Simulation summary

When K4CaCe3S8 (R-3m) is calculated with r2SCAN+rVV10, the degree of spin polarization of the current is 100 %.
When IrTiSr3O7 (I4mm) is calculated with r²SCAN, the degree of spin polarization of the current is -96 %.
When Ce3Li5S8 (R-3m) is calculated with r²SCAN, the degree of spin polarization of the current is 100 %.
When MgNbTeO6 (P-31c) is calculated with r²SCAN, the degree of spin polarization of the current is -43 %.
When Rb2MnU2Se6 (C2/m) is calculated with r2SCAN+rVV10, the degree of spin polarization of the current is 100 %.
We ran r2SCAN+rVV10 on Co2RuTa4Se12 (C2/m) and found that its degree of spin polarization of the current is -5 %.
We ran r2SCAN+U on Ce2BaK3O6 (C2/m) and found that its degree of spin polarization of the current is 100 %.
When Ba7Ru4O15Cl2 (R-3m) is calculated with r²SCAN, the degree of spin polarization of the current is 100 %.
When titanium monofluoride (P3m1) is calculated with r2SCAN+U+rVV10, the degree of spin polarization of the current is 7 %.
We ran r²SCAN on U3PaRb2O12 (R-3m) and found that its degree of spin polarization of the current is 100 %.
We ran r²SCAN on PuAg2CaS4 (I-4m2) and found that its degree of spin polarization of the current is -60 %.
We ran r²SCAN on Ta2SrF11 (Ibam) and found that its degree of spin polarization of the current is 100 %.
We ran r²SCAN on V2MnNa2Se6 (C2/m) and found that its degree of spin polarization of the current is 100 %.
When ULiKSe3 (Cmcm) is calculated with r2SCAN+rVV10, the degree of spin polarization of the current is 100 %.
We ran r²SCAN on Ni2Mg2Ca3As4 (P-3m1) and found that its degree of spin polarization of the current is -14 %.
We ran r2SCAN+rVV10 on Ag2EuCsTe4 (P4mm) and found that its degree of spin polarization of the current is -33 %.
When Cu3FeP4O16 (Pm) is calculated with r2SCAN+U, the degree of spin polarization of the current is 51 %.
When U2AgK3S6 (C2/m) is calculated with r2SCAN+rVV10, the degree of spin polarization of the current is 100 %.
We ran r2SCAN+U on CrAg2SrF8 (P2/m) and found that its degree of spin polarization of the current is 100 %.
We ran r2SCAN+U on Th3Ce3O11 (Pm) and found that its degree of spin polarization of the current is 100 %.
When V2CoF9 (C2) is calculated with r2SCAN+U, the degree of spin polarization of the current is 100 %.
We ran r²SCAN on TiCr4RbSe8 (C2/m) and found that its degree of spin polarization of the current is 100 %.
We ran r2SCAN+U on K5U2Cl12 (C2/m) and found that its degree of spin polarization of the current is 100 %.
We ran r2SCAN+rVV10 on U3MgTl4Te8 (R-3m) and found that its degree of spin polarization of the current is 100 %.